Calculated properties

We ran transition-state theory on rev-vdW-DF2//r2SCAN+rVV10 (no better than guessing on published processes) on the initial uptake of bis(ethylcyclopentadienyl)ruthenium after the inhibitor acetic acid (100 Pa; a full layer wherever it stays) on clean Ru(0001) vs. a-Si$_{3}$N$_{4}$, σ(NH$_{2}$) = 4.3 nm⁻², σ(NH) = 4.3 nm⁻² (p$_{precursor}$ = 10 Pa) (remark: this method missed its lab check on sticking probabilities; first steps on ideal surfaces, not a film's selectivity; one patch of a glass that a learned potential made; the slab has a lower form; this approach missed its lab check on selectivity; uptake on Ru(0001) is rough; uptake on Si3N4 may be too low) and found that its log10 of the uptake rate on Ru(0001) over that on Si3N4 (150 °C) is -11.2, its log10 of the uptake rate on Ru(0001) over that on Si3N4 (250 °C) is -9.1 and its log10 of the uptake rate on Ru(0001) over that on Si3N4 (350 °C) is -7.6.